DFT results

GdH2O2Cl [P21/m], neutral Cl vacancy (VCl), supercell of 24 atoms by GGA-PBEsol → average outward relaxation of the first-neighbor shell around the defect 0.016 angstrom, greatest distance moved by any host atom 0.098 angstrom
cesium thallium selenide (CsTlSe2) [I4/mcm] by GGA-PBEsol (remark: doubtful) → direction-averaged optical dielectric constant 6.708, zero-frequency electronic refractive index (directional average) 2.590
zirconium iron silicide (ZrFe4Si2) [P42/mnm], (001) surface, slab thickness = 9.2 Å by MS-PBEl → WF 4.41 eV
InHBr [C2/m], (001) surface, slab thickness = 13.4 Å by HSE03 → calculated energy gap 2.75 eV
MgIn2 [P-62m], (10-10) surface, 19.4 Å film by r²SCAN → electronic density of states near the Fermi level (within about 0.2 eV) 0.472 states/eV per atom
copper bismuth oxide (CuBi3O6) [P2/m], neutral Li at an interstitial site (Li_i), 40-atom simulation cell, with respect to the elemental phases by r²SCAN → formation energy -1.67 eV
intermetallic Al9Ni4Pt2 [R3] by HSE → calculated energy gap 0.00 eV
ordered MgSn0.5Ge0.5N2 [Pmn21], substitutional In on the Sn site (InSn), 1 out of 4 by r2SCAN+rVV10 → substitution energy 1.75 eV